DFT results

In experiments on GeO2 (phase not stated), the formation enthalpy is -2 eV/atom (298 K). Calculations on GeO2 (Pnma, orthorhombic) with DFT-LDA (remark: doubtful: it includes the strain energy of another functional's geometry) yield an energy of formation of -1.85 eV per atom. Calculations on Ir substituting for Al in Sr2AlNbO6 (Fm-3m) (1 in 4) with HSE yield a calculated widest gap near the Fermi level of 3.223 eV and a calculated gap between filled and empty levels of 3.223 eV. With PET-OMAD-S (machine-learned potential), we obtain for a neutral Au vacancy in LaAu2Zn2 (I4/mmm) (25-atom cell, from the pure elements) a defect formation energy of 1.44 eV. With r²SCAN, we obtain for a vanadium-for-Mo substitution in Chevrel-phase Mo3Te4 (1 out of 12) a substitution energy of 0.03 eV. Calculations on the (110) surface plane of Fe5Ir (P4/mmm, tetragonal) (7.9 Å thin film) with GGA-PBEsol yield a density of states within about 0.2 eV of the Fermi level of 1.283 states/eV per atom, a spin polarisation near the Fermi level of -2.14 % and a largest spin moment on one atom of 2.714 μB. With LDA+SOC, we obtain for the (010) surface plane of UReB4 (Cmmm, orthorhombic) (4.6 Å thin film) (remark: doubtful: it includes the strain energy of another functional's geometry) a surface energy of 3.28 J/m². With r²SCAN, we obtain for a C-for-N substitution (next to 1 Hf and 5 Zr) in Hf2Zr3NbN6 (P4mm, tetragonal) (8.33% C-doped) a lattice constant a of 3.211 Å, a lattice constant c of 13.68 Å, a mean distance from the doped site to its 6 nearest neighbours of 2.264 Å and a change in volume per atom of 0.726 %. Calculations on a Rh-for-Pt substitution in L12 VPt3 (1 out of 24) with r²SCAN (remark: doubtful) yield a substitution energy of 0.11 eV.